DFT results

- Zn$_{2}$Mg$_{2}$Se$_{3}$Te (space group Cm): HSEsol volume 25.5 Å³ per atom
- pyroxene-type GaBiO$_{3}$: PET-OMAD-S (machine-learned potential) volume 13.8 Å³ per atom
- MgTiIrAl intermetallic (space group F-43m): HSE06 theoretical band gap 1.61 eV
- Sc$_{3}$CoNiPt intermetallic (space group I4/mmm): LDA density of states within about 0.4 eV of the Fermi level 0.673 states/eV per atom, largest spin moment on one atom 0.000 μB
- Mg2EuAs2 (space group P-3m1), -1.5% biaxial strain in the (0001) plane, other dimensions held: PBEsol (remark: without LO-TO splitting) highest zone-center phonon frequency 288 cm⁻¹
- MgLi$_{2}$SiSe$_{4}$ (space group I-4): r²SCAN lowest optical phonon at the zone centre (negative if imaginary) 71.33 cm⁻¹
- Ca2AlCoO5 (space group P1): v2-sregTM (remark: not the ground state) largest spin moment on one atom 2.873 μB
- RuPtZnAl intermetallic (space group F-43m): vdW-DF volume 14.6 Å³ per atom
- calcium palladium hydride (CaPdH$_{4}$) (space group Immm): PET-OMAD-S (machine-learned potential) (remark: doubtful: it relaxed to a cell whose proportions differ from the given one's by over 8%) volume 10.3 Å³ per atom
- MoPt$_{2}$ intermetallic (space group Immm), (100) biaxial strain, ε = -0.8%: HISS lowest optical phonon at the zone centre (negative if imaginary) 119.7 cm⁻¹
- InGaSSe (space group Cm), -0.75% biaxial strain in the (001) plane: HSE06+D3(BJ) theoretical band gap 2.08 eV
- V4Cr (space group I4/m): PBEsol lowest optical phonon at the zone centre (negative if imaginary) 206.8 cm⁻¹